Q: What does r²SCAN+rVV10 give for the ligand transfer F* + HCl → Cl* + HF, which hands Cl to a top Hf atom (originally bonded to 6 F) on HfF4 surface with (-111) orientation (1.78 nm² slab cell) (remark: not checked against measurements)?
A: The energy of the most strongly bound state found relative to the separated reactants is -0.63 eV and the energy of the separated products relative to the most strongly bound state found is 0.85 eV.